Computed values

Crystal & Symmetry & System & Theory & Remark & Substitution energy [eV] \\
\hline
K2NiF4-type Sr$_{2}$VO$_{4}$ & - & Ca replacing Sr, on 1 of 10 sublattice sites & DFT-r2SCAN & - & 0.04 \\
Cu$_{3}$Sn & P6$_{3}$/mmc & W replacing Cu, on 1 of 18 sublattice sites & r2SCAN+SOC & doubtful & 2.21 \\
W$_{3}$MoS$_{2}$Te$_{6}$ & Pmm2 & Sb replacing W (site 3 of 3), on 1 of 6 sublattice sites & r2SCAN+rVV10 & doubtful & 2.83 \\
SrMg2Au & Cmcm & K substituting for Sr, 1 in 8 & WC & doubtful: it includes the strain energy of another functional's geometry & 1.22 \\
Fe$_{2}$Co$_{3}$Pt$_{3}$ & Pmmm & Cu replacing Fe, on 1 of 8 sublattice sites & r2SCAN+rVV10 & doubtful: it includes the strain energy of another functional's geometry & 0.78 \\
Sb$_{4}$Te$_{3}$ & C2/m & Mn replacing Sb (site 4 of 4), on 1 of 24 sublattice sites & DFT (LDA) & doubtful: it includes the strain energy of another functional's geometry & 0.91 \\
Cu$_{2}$CdSiS$_{3}$Se & Cm & Te replacing S (site 1 of 2), on 1 of 12 sublattice sites & MACE-MPA-0 (machine-learned potential) & - & 0.97 \\
GdIrIn & P31m & Pd replacing Ir (next to 6 Gd and 3 In), on 1 of 9 sublattice sites & SevenNet-0 (machine-learned potential) & - & -0.47 \\
NiIn6 & P4/mmm & Cd substituting for In (site 3 of 3), 1 in 24 & DFT-HSE06 & doubtful: the cells may differ in a second way, such as a distortion that only some of them made, so their differences needn't come from the stated change & 0.05 \\
ordered ZrIn$_{0.5}$Al$_{0.5}$ & I4/mmm & Cd replacing Al, on 1 of 8 sublattice sites & MACE-MPA-0 (machine-learned potential) & - & 0.44 \\
CaCuO2 & P4/mmm & Sc substituting for Ca, 1 in 8 & DFT-r2SCAN & - & -1.41 \\
Pd$_{13}$Al$_{9}$ & P$\bar{3}$m1 & Au replacing Pd (site 1 of 4), on 1 of 26 sublattice sites & r2SCAN+rVV10 & - & 0.37 \\
In$_{4}$Al$_{3}$P$_{2}$As$_{5}$ & P1 & S replacing As (site 2 of 5), on 1 of 10 sublattice sites & r2SCAN+D3(BJ)-ATM & doubtful & 0.15 \\
Hf$_{4}$NbC$_{4}$ & I4/m & vanadium replacing Nb, on 1 of 4 sublattice sites & MACE-MPA-0 (machine-learned potential) & - & 0.45 \\
Mo$_{4}$Al$_{3}$ & I4/mmm & Fe replacing Mo (next to 6 Al and 8 Mo), on 1 of 20 sublattice sites & MACE-MPA-0 (machine-learned potential) & - & 0.35 \\
Cd$_{3}$ZnSSe$_{3}$ & Pm & Au replacing Cd (site 1 of 3), on 1 of 12 sublattice sites & MS-B86bl & doubtful: it includes the strain energy of another functional's geometry & 2.19 \\
ZnSnAsSb & Cc & Pb substituting for Sn, 1 in 8 & vdW-DF-cx & doubtful: it includes the strain energy of another functional's geometry & 0.55 \\
V$_{3}$Al & P4/mmm & Ti replacing vanadium (9-fold site), on 1 of 24 sublattice sites & DFT-PBEsol & - & -0.15 \\
stannite-type Cu$_{2}$CdSiTe$_{4}$ & - & B replacing Cu, on 1 of 8 sublattice sites & DFT-r2SCAN & - & 4.06 \\
tetragonal strontium hafnium oxide & - & Ir replacing Sr, on 1 of 6 sublattice sites & SOGGA & - & 10.98 \\
LaCoIn$_{5}$ & P4/mmm & Pd replacing Co, on 1 of 4 sublattice sites & r2SCAN+rVV10 & doubtful: it includes the strain energy of another functional's geometry & -1.61 \\
monoclinic wolframite scandium orthoniobate & - & Se replacing O (next to 1 Nb and 2 Sc), on 1 of 16 sublattice sites & DFT-r2SCAN & - & 5.54 \\
scheelite-type yttrium vanadate & I4$_{1}$/a & In replacing Y, on 1 of 4 sublattice sites & optB88-vdW & doubtful: it includes the strain energy of another functional's geometry & 6.80 \\
V2W & I4/mmm & Cr substituting for V, 1 in 18 & r2SCAN+rVV10 & - & 0.24 \\
Pd$_{3}$AuSb$_{8}$ & R$\bar{3}$ & In replacing Sb (next to 1 Au, 2 Pd and 1 Sb), on 1 of 16 sublattice sites & DFT-r2SCAN & - & 0.13 \\
In4Ga3Sb7 & R3 & S substituting for Sb (site 2 of 3), 1 in 14 & DFT-r2SCAN & doubtful & -0.19 \\
CoAlGe & P4/nmm & Pb substituting for Ge, 1 in 8 & DFT-r2SCAN & - & 1.49 \\
TiRu$_{3}$RhAl$_{3}$ & P4mm & Mn replacing Ti, on 1 of 4 sublattice sites & DFT-PBEsol & - & 1.77 \\
NpB$_{2}$C & R$\bar{3}$m & F replacing B, on 1 of 12 sublattice sites & DFT-PBEsol & - & 1.26 \\
Mg2Ge3O8 & P63mc & Zn substituting for Mg (4-fold site), 1 in 4 & SevenNet-l3i5 (machine-learned potential) & - & 2.52 \\
orthorhombic zinc germanium dinitride & Pna2$_{1}$ & vanadium replacing Ge, on 1 of 8 sublattice sites & SCAN+rVV10 & doubtful: it includes the strain energy of another functional's geometry & -1.15 \\
Sr3MgN & R-3m & F substituting for N, 1 in 7 & r2SCAN+D4 & - & -5.26 \\